Simulation summary

Formula & Space group & System & Theory & Remark & Result \\
\hline
2H-WS$_2$ & #194 & Cl$_{\mathrm{S}}$-Nb$_{\mathrm{W}}$ associate, 2H polytype, at the measured lattice, charge 0, atom: Nb with 5 S at 2.43 to 2.44 Å and 1 Cl at 2.50 Å, part of the defect & PBEsol ΔSCF on r2SCAN geometries & such values missed their lab check, which had only other elements & Nb 3d core-level shift with respect to Nb_W in the -1 charge state 0.67 eV \\
m-HfO$_2$ & - & Nb$_{\mathrm{Hf}}$-V$_{\mathrm{O}}$ associate, charge +1, on the O site with 4 Hf at 2.14 to 2.25 Å, atom: Nb with 6 O at 1.93 to 2.25 Å, part of the defect & PBEsol ΔSCF on r2SCAN geometries & such values missed their lab check, which had only other elements & Nb 3d core-level shift with respect to Nb_Hf in the +1 charge state -1.32 eV \\
monoclinic ZrO2 & P21/c & Nb on Zr's site next to interstitial H, charge 0, atom: Nb with 1 H at 1.71 Å and 7 O at 1.96 to 2.31 Å, part of the defect & PBEsol ΔSCF on r2SCAN geometries & such values missed their lab check, which had only other elements & Nb 3d core-level shift with respect to Nb_Zr in the +1 charge state -1.10 eV \\